Calculated properties

| Compound | Symmetry | Theory | Remark | Result |
|---|---|---|---|---|
| intermetallic Y2Mg2Ru | I4/mmm | DFT-r2SCAN | - | theoretical density 4.56 g/cc; energy relative to competing phases -8 meV/atom; cohesion energy 3.84 eV atom⁻¹; total DOS at the Fermi energy 0.47 per eV per atom |
| cesium silver iodide (Cs2AgI) | Fm-3m | r2SCAN+rVV10 | - | mean atomic volume 44.6 A^3/atom |
| La2MnGaO6 | P21/c | r2SCAN+rVV10 | - | mean atomic volume 11.9 A^3/atom |
| LiCuTe | P4/nmm | DFT-HSE06 | - | calculated E_gap 2.04 eV |
| lithium neodymium sulfide (LiNdS2) | Pm | DFT-r2SCAN | - | theoretical density 3.92 g/cc; energy relative to competing phases 74 meV/atom |
| FePO4 | C2 | DFT-HSE06 | - | calculated min. direct gap 4.33 eV |
| KVF3 | Cmc21 | r2SCAN+U | - | largest site-resolved magnetic moment 2.22 μB; μ0M 0.00 T; FM stabilisation energy against the most favourable competing order -73.3 meV per magnetic atom |
| magnesium iron fluoride (MgFeF6) | C2/m | r2SCAN+U | the magnetic order is undecided | largest site-resolved magnetic moment 3.29 μB; μ0M 0.48 T |